ilmenite CdO3Sn, point defect Al(Cd), 1 in 8; HSE06 (remark: doubtful: it includes the strain energy of another functional's geometry); substitution energy E_sub: -2.1 eV
InPd7 (space group No. 225), point defect Zn(In), 1 in 4; r²SCAN; substitution energy E_sub: 0.6 eV
Mo2O8Zr (space group No. 12), point defect Ta(Mo), 1 in 8; vdW-DF2 (remark: doubtful: it includes the strain energy of another functional's geometry); substitution energy E_sub: -1.1 eV
AlIn3P2Sb2 (space group No. 35), point defect Sn(Sb), 1 in 8; PBEsol; substitution energy E_sub: 0.8 eV
Au2InMg3 (space group No. 26), point defect Pb(In), 1 in 4; vdW-DF2 (remark: doubtful: it includes the strain energy of another functional's geometry); substitution energy E_sub: 0.1 eV
Cu3Au-type Ir3Ti, point defect Pt(Ti), 1 in 8; r²SCAN; substitution energy E_sub: 3.8 eV
D019 Fe3Ga (space group No. 194), point defect Cr(Fe), 1 in 18; PET-OMat-S (machine-learned potential); substitution energy E_sub: 0.6 eV
PtSb2Zr6 (space group No. 157), point defect Bi(Sb), 1 in 12; SCAN+rVV10 (remark: doubtful: it includes the strain energy of another functional's geometry); substitution energy E_sub: 0.8 eV
P2RhRuSr (space group No. 119), point defect Zr(Sr), 1 in 5; PBEsol; substitution energy E_sub: 1.9 eV
In3MnPt12 (space group No. 123), point defect Al(In) (site 1 of 2), 1 in 6; PBEsol; substitution energy E_sub: -1.2 eV
BaGaMg (space group No. 129), point defect Si(Ga), 1 in 8; PBEsol; substitution energy E_sub: -0.2 eV
Cu2CdSiS4 (space group Pmn21), Sb substituting for Si, 1 in 4; LDA (remark: doubtful: it includes the strain energy of another functional's geometry); substitution energy E_sub: 2.8 eV